Calculated properties

crystal  symmetry  method  result
CeAuAl  Pnma  DFT (r2SCAN)  volume 22.4 Å³ per atom
rhombohedral Ba₈Sb₃AsBr₄  R3̄m  r²SCAN+rVV10  mean Bader basin volume (Ba) 31.1 Å³; mean Bader basin volume (Sb) 57.8 Å³; mean Bader basin volume (As) 49.9 Å³; mean Bader basin volume (Br) 45.0 Å³
tetragonal intermetallic Sr₂Cu₃GaAl₄  P4̄m2  DFT (r2SCAN)  quadrupole coupling size (Ga) 18.4 MHz; highest NQR line (Ga) 9.22 MHz
tetragonal CaFe₄Si₆ (calcium iron silicide)  I4̄2m  r²SCAN shifted to the HSE06 gap  refractive index at 589 nm (across c) 4.02; refractive index at 589 nm (along c) 4.27